Simulation summary

Within transition-state theory on r2SCAN+rVV10, the reaction O-[C5H13O2Si]* + HfCl4 → O-HfCl3* + [C5H13O2Si]Cl* at a full inhibitor layer of trimethoxy(propyl)silane (bound by Si(nPr)(OMe)3 + H* → SiC5H13O2* + CH4O; 2.0 per nm²), less one molecule per cell, on amorphous TiO2 with 4.1×10¹⁴ OH/cm² (supercell area 1.46 nm², p_gas = 10 Pa) (remark: not checked against measurements; one patch of a glass that a learned potential made; with estimated vibrations) is found to have a log10 A (s⁻¹), reaction from the adsorbed state, 250 °C of 13.1 and a log10 of the first-order rate constant for reaction of the adsorbed species, in s⁻¹, at 250 °C of -1.4.
Within transition-state theory on r2SCAN+rVV10, the reaction O-H* + TaCl5 → O-TaCl4* + HCl at a full inhibitor layer of (dimethylamino)trimethylsilane (bound by SiMe3(NMe2) + H* → SiC3H9* + C2H7N; 0.7 per nm²) on methylated a-SiO2 representing SiOCH, with surface densities of 2.8 nm⁻² for Si-CH3 and 1.4 nm⁻² for OH (supercell area 1.45 nm², p_gas = 10 Pa) (remark: not checked against measurements; one patch of a glass that a learned potential made; the slab may have a lower form; with estimated vibrations) is found to have a log10 A (s⁻¹), reaction from the adsorbed state, 400 °C of 12.2 and a log10 of the first-order rate constant for reaction of the adsorbed species, in s⁻¹, at 400 °C of -1.7.
Within transition-state theory on r2SCAN+rVV10, the reaction [C5H4N]* + RuCp2 → C5H5* + [C5H4N]Ru(C5H5)* (RuCp2 = bis(cyclopentadienyl)ruthenium) at a full inhibitor layer of pyridine (bound by pyridine → C5H4N* + ½ H2; 4.7 per nm²) on bare copper(111) (supercell area 1.48 nm², p_gas = 10 Pa) (remark: not checked against measurements; from a constrained structure, not a true saddle; with estimated vibrations) is found to have a log10 A (s⁻¹), reaction from the adsorbed state, 250 °C of 12.7 and a log10 of the first-order rate constant for reaction of the adsorbed species, in s⁻¹, at 250 °C of -49.8.
Within transition-state theory on r2SCAN+rVV10, the reaction Hf(NMe2)4 → Hf(NMe2)3* + NMe2* (with further changes of bonds; Hf(NMe2)4 = tetrakis(dimethylamido)hafnium) on OH-terminated monoclinic HfO2(-111) (2.3 terminal and 2.3 bridging OH nm⁻²) (supercell area 1.31 nm², p_gas = 10 Pa) (remark: this method missed its lab check on sticking probabilities; with estimated vibrations) is found to have a log10 A (s⁻¹), reaction from the adsorbed state, 250 °C of 12.7 and a log10 of the first-order rate constant for reaction of the adsorbed species, in s⁻¹, at 250 °C of 4.8.
Within transition-state theory on r2SCAN+rVV10, the reaction [C4H7O]* + HfCl4 → Cl* + [C4H7O]HfCl3* at a full inhibitor layer of butanal (bound by butanal → C4H7O* + ½ H2; 5.6 per nm²), less one molecule per cell, on TiN(100) (clean surface) (supercell area 1.78 nm², p_gas = 10 Pa) (remark: not checked against measurements; from a constrained structure, not a true saddle; the rate leaves out the wait in a deeper state, so may be far too fast; the top may be a constrained point on the way into the layer; with estimated vibrations) is found to have a log10 A (s⁻¹), reaction from the adsorbed state, 250 °C of 12.1 and a log10 of the first-order rate constant for reaction of the adsorbed species, in s⁻¹, at 250 °C of 10.4.
The reaction MoOF4 → MoOF3* + F* at a full inhibitor layer of (dimethylamino)trimethylsilane (bound by SiMe3(NMe2) + H* → SiC3H9* + C2H7N; 2.7 per nm²) on amorphous Al2O3 with 7.2×10¹⁴ OH/cm² (supercell area 1.11 nm², p_gas = 10 Pa) was studied in transition-state theory on r2SCAN+rVV10 (remark: not checked against measurements; from a constrained structure, not a true saddle; one patch of a glass that a learned potential made; the slab has a lower form; with estimated vibrations), where its log10 A (s⁻¹), reaction from the adsorbed state, 400 °C equals 12.2 and its log10 of the first-order rate constant for reaction of the adsorbed species, in s⁻¹, at 400 °C equals 3.7.
Within transition-state theory on r2SCAN+rVV10, the reaction Mo(MeCp)(CO)2(NO) → Mo(MeCp)(CO)(NO)* + CO (Mo(MeCp)(CO)2(NO) = dicarbonyl(methylcyclopentadienyl)(nitrosyl)molybdenum) at a full inhibitor layer of acetylacetone (enol) (bound by Hacac + NH2* → C5H7O2* + NH3; 3.4 per nm²) on amorphous Si3N4 surface with 4.3 NH2 nm⁻² and 4.3 NH nm⁻² (supercell area 1.16 nm², p_gas = 10 Pa) (remark: not checked against measurements; from a constrained structure, not a true saddle; its edge-sharing tetrahedra may be unusually reactive; one patch of a glass that a learned potential made; the slab has a lower form; with estimated vibrations) is found to have a log10 A (s⁻¹), reaction from the adsorbed state, 250 °C of 12.4 and a log10 of the first-order rate constant for reaction of the adsorbed species, in s⁻¹, at 250 °C of -33.4.
The reaction [C2H3O2]* + HfI4 → I* + [C2H3O2]HfI3* at a full inhibitor layer of acetic acid (bound by AcOH → C2H3O2* + ½ H2; 7.6 per nm²) on bare ruthenium(0001) (supercell area 1.57 nm², p_gas = 10 Pa) was studied in transition-state theory on r2SCAN+rVV10 (remark: not checked against measurements; with estimated vibrations), where its log10 A (s⁻¹), reaction from the adsorbed state, 250 °C equals 13.0 and its log10 of the first-order rate constant for reaction of the adsorbed species, in s⁻¹, at 250 °C equals -4.0.
The reaction Zr(NMe2)4 → Zr(NMe2)3* + NMe2* (Zr(NMe2)4 = tetrakis(dimethylamido)zirconium) at a full inhibitor layer of acetic acid (bound by AcOH → C2H3O2* + ½ H2; 7.4 per nm²) on bare W(110) (1.48 nm² cell, gas at 10 Pa) was studied in transition-state theory on r2SCAN+rVV10 (remark: not checked against measurements; from a constrained structure, not a true saddle; the inhibitors move aside, over an unknown barrier; with estimated vibrations), where its log10 A (s⁻¹), reaction from the adsorbed state, 250 °C equals 8.4 and its log10 of the first-order rate constant for reaction of the adsorbed species, in s⁻¹, at 250 °C equals -49.3.
The reaction iPrOH → C3H7O* + H* (by C-H scission; iPrOH = isopropanol) on bare molybdenum(110) (supercell area 1.12 nm², p_gas = 10 Pa) was studied in transition-state theory on r2SCAN+rVV10 (remark: this method missed its lab check on sticking probabilities; with estimated vibrations), where its log10 A (s⁻¹), reaction from the adsorbed state, 250 °C equals 13.0 and its log10 of the first-order rate constant for reaction of the adsorbed species, in s⁻¹, at 250 °C equals 7.8.